Computed values

formula & case & theory & Wiberg bond order (WBO) of the aluminum–oxygen bond to the leaving group \\
\hline
intermediate on the aqueous pathway for Al–O bond cleavage by HF plus H$_3$O⁺ in the Al(OH)F(H$_2$O)–OAl(OH)$_2$(H$_2$O) cluster representing Al$_2$O$_3$ & 3 further explicit waters, etchant at 1 mol/L, its parts already together, a path on which the metal first binds the new group; at this point: with the bond whole and a new group other than water on the metal & ωB97M-V/SMD//B3LYP-D4 & 0.39 \\